At the HSE06-D3//r²SCAN+rVV10 level, SiH(NMe2)3 adsorbed on amorphous InGaZnO4 with 6.9 OH per nm² (coverage 0.86 per nm², reacted: split into SiC6H18N3 (on O) and H (on Ga), 1 Si-H bond opened) (remark: not checked against measurements; one small patch, and a learned potential made the glass; the surface is metastable, as it has a lower form; other products may be lower) shows an energy change on reactive adsorption of the gas-phase molecule (negative if exothermic) of -2.18 eV.
At the r²SCAN on HSE06 geometries level, a defect pair of an interstitial hydrogen atom and magnesium on the silicon site in alpha-quartz silicon dioxide (charge 0, spin 1/2, about C1 symmetry, nucleus: O with 2 Si at 1.61 Å, 2.62 Å from the atom with the most spin) (remark: in a test radical the isotropic part was over 25% off the all-electron value) shows an isotropic hyperfine interaction with the oxygen-17 nucleus of -7.71 MHz and a ¹⁷O dipolar hyperfine coupling T (A∥ = a_iso + 2T) of -3.29 MHz.